DFT results

crystal  symmetry  case  functional  remark  result
hafnium metal (Hf)  P6_3/mmc, hexagonal  interstitial N, preferred site, N with 6 Hf nearest neighbors, NH3 as N source and H2 as by-product  RPBE on rescaled r²SCAN geometries  the same calculation in r2SCAN missed its lab check on heats of solution  solution energy (without zero-point energy) -2.60 eV; solution energy (with zero-point energy from r2SCAN) -3.01 eV
added In atom in a-SiBCN (8% H)  -  in charge state +1, E_F = (E_VBM + E_CBM)/2, averaged over the most favourable site per cell  HSE06 on r²SCAN geometries  not checked against measurements; the glass is a bond-switching model; the guest binds to a flaw of the glass in some cells; the glass settled further in some cells  solution energy (against a free In atom) -1.92 eV
osmium (Os)  P6_3/mmc, hexagonal  H–vacancy complex, H coordinated by 3 Os, vacancy formation energy included, H referenced to gas-phase H2  r²SCAN  not checked against measurements  solution energy (without zero-point energy) 3.31 eV; solution energy (with zero-point energy) 3.35 eV
single interstitial Cu atom in a-Zr41Si11N48  -  geometry-optimized from the largest cavities, site average  RPBE on r²SCAN geometries  not checked against measurements; a learned potential made the glass  solution energy (against bulk Cu) 0.75 eV
HfN  Fm-3m  Ru on N's site  RPBE on r²SCAN geometries  not checked against measurements  solution energy (against bulk Ru and N2) 6.50 eV
elemental tantalum (Ta)  Im-3m, cubic  interstitial H, most stable position, H coordination: 4 Ta, H source: H2(g)  PBEsol on rescaled r²SCAN geometries  -  solution energy (without zero-point energy) -0.51 eV; solution energy (with zero-point energy from r2SCAN) -0.40 eV
Ir  Fm-3m  interstitial I, most stable site, I next to 6 Ir, I taken from I2 gas  PBEsol on rescaled r²SCAN geometries  not checked against measurements; the small cell strains the interstitial, raising its energy  solution energy (without zero-point energy) 12.63 eV; solution energy (with zero-point energy from r2SCAN) 12.67 eV
silicon (amorphous, hydrogenated, 10 at.% H, cell formula H12Si108)  -  one NO molecule, lowest-energy site in one cell, centered 2.51 Å from the nearest atom of the pristine glass, shortest contact N–H 2.36 Å  r²SCAN+rVV10  not checked against measurements; a learned potential made the glass; the search can miss sites where the gas takes an electron or reacts; for the intact gas, which may also react with the glass  solution energy (from the free gas, negative if bound) -0.29 eV; zero-point correction to the solution energy 0.03 eV
an extra Cu atom in amorphous La2Si2O7  -  charge +2, Fermi level at mid-gap, mean over cells' lowest sites  HSE06 on r²SCAN geometries  not checked against measurements; a learned potential made the glass  solution energy (against a free Cu atom) -2.07 eV
a-SiC:H (42 at.% H, Si40C44H60)  -  one Ar atom, lowest-energy site in one cell, centered 2.3 Å from the nearest atom of the pristine glass, shortest contact Ar–H 2.39 Å  PBE0-D3(BJ) on r²SCAN+rVV10 geometries  not checked against measurements; the glass is a bond-switching model  solution energy (from the free gas, negative if bound) 0.06 eV
methyl-terminated OSG (SiCOH) with Me/Si ≈ 0.33 (Si30C10O55H30 cell)  -  one triplet O2 molecule, lowest-energy site in one cell, centered 2.93 Å from the nearest atom of the pristine glass, shortest contact O–H 2.85 Å  PBE0-D3(BJ) on r²SCAN+rVV10 geometries  not checked against measurements; the glass is a bond-switching model; the search can miss sites where the gas takes an electron or reacts  solution energy (from the free gas, negative if bound) -0.19 eV
an extra Zn atom in amorphous ZrO2  -  charge 0, mean over cells' lowest sites  HSE06 on r²SCAN geometries  not checked against measurements; a learned potential made the glass; charge or spin leaves the guest in some cells  solution energy (against a free Zn atom) 0.50 eV
nickel monoaluminide (NiAl)  Pm-3m, cubic  Zr atom occupying a Ni lattice site  RPBE on r²SCAN geometries  not checked against measurements  solution energy (against bulk Zr and bulk Ni) 2.64 eV
P2O5-SiO2 glass with an atomic ratio Si:P of 8:1 (model composition Si32P4O74)  -  one NO molecule, most stable location in one simulation box, center-to-nearest-atom distance in undisturbed glass: 3.29 Å, shortest O···O contact: 3.08 Å  rev-vdW-DF2 on r²SCAN+rVV10 geometries  not checked against measurements; the glass is a bond-switching model; the search can miss sites where the gas takes an electron or reacts  solution energy (from the free gas, negative if bound) -0.31 eV
reduced-density amorphous SiO2  -  one HF molecule, lowest-energy site in one cell, centered 2.49 Å from the nearest atom of the pristine glass, shortest contact H–O 1.59 Å  rev-vdW-DF2 on r²SCAN+rVV10 geometries  not checked against measurements; the glass is a bond-switching model  solution energy (from the free gas, negative if bound) -0.44 eV
tungsten hemicarbide (W2C)  P-31m, trigonal  interstitial Al  RPBE on r²SCAN geometries  not checked against measurements  solution energy (against bulk Al) 4.67 eV
cobalt disilicide (CoSi2)  Fm-3m, cubic  Ti atom occupying a Si lattice site  r²SCAN  not checked against measurements  solution energy (against bulk Ti and bulk Si) -0.12 eV
organosilicate glass (SiCOH) with CH2 as a quarter of its bridges (modelled as Si32C16O48H32)  -  one NH3 molecule, at one cell's lowest site, centred 2.53 Å from the nearest atom of the undisturbed glass, closest contact H to O 2.44 Å  r²SCAN on r²SCAN+rVV10 geometries  not checked against measurements; the glass is a bond-switching model  solution energy (from the free gas, negative if bound) -0.31 eV
CoAl  Pm-3m  interstitial O, most stable site, O next to 2 Co and 4 Al, O taken from O2 gas  r²SCAN  not checked against measurements; run without spin, though r2SCAN would give the crystal moments  solution energy (without zero-point energy) 0.15 eV; solution energy (with zero-point energy) 0.17 eV
single interstitial B atom in a-Ta50Si20N30  -  geometry-optimized from the largest cavities, site average  r²SCAN  not checked against measurements; a learned potential made the glass; the glass settled further at some sites  solution energy (against bulk B) 0.39 eV
tungsten silicide (WSi2)  I4/mmm, tetragonal  Li atom occupying a Si lattice site  RPBE on r²SCAN geometries  not checked against measurements; may not be converged with the cell's size  solution energy (against bulk Li and bulk Si) 0.63 eV
AlSc  Pm-3m, cubic  Cl bound to the Sc vacancy, Cl with 1 Al and 4 Sc neighbors, one Al having left its site to become an antisite on the Sc sublattice, including vacancy formation, Cl and Sc chemical potentials from gaseous Cl2 and pure Sc  RPBE on rescaled r²SCAN geometries  not checked against measurements  solution energy (without zero-point energy) 1.24 eV; solution energy (with zero-point energy from r2SCAN) 1.27 eV
added La atom in a-SiBCN (8% H)  -  in charge state +3, E_F = (E_VBM + E_CBM)/2, averaged over the most favourable site per cell  r²SCAN  not checked against measurements; the glass is a bond-switching model; the guest binds to a flaw of the glass in some cells; the glass settled further in some cells  solution energy (against bulk La) -1.89 eV; solution energy (against a free La atom) -5.82 eV
Ni3Al  Pm-3m  interstitial Cl, most stable site, Cl taken from HCl with release of H2  r²SCAN+rVV10 on rescaled r²SCAN geometries  not checked against measurements; run without spin, though r2SCAN would give the crystal moments; the small cell strains the interstitial, raising its energy  solution energy (without zero-point energy) 4.97 eV; solution energy (with zero-point energy from r2SCAN) 5.00 eV